compound & space group & system & functional & remark & energy relative to the R3 order [meV/atom] \\
\hline
TiZrSnS$_{6}$ & #148 & R$\bar{3}$ ordering, 100% unlike pairs & PBE0 & doubtful: it includes the strain energy of another functional's geometry & -0.074 \\
Rh4BiP3S4 & R3 & P1 order with 50% unlike pairs & LDA & doubtful: it includes the strain energy of another functional's geometry & -0.112 \\
Cd$_{2}$SiGeO$_{6}$ & #148 & R$\bar{3}$ ordering, 100% unlike pairs & vdW-DF3-opt2 & doubtful: it includes the strain energy of another functional's geometry & 0.675 \\
Li2SiWO6 & R-3 & R-3 order with 100% unlike pairs & revTPSS & doubtful: it includes the strain energy of another functional's geometry & 3.675 \\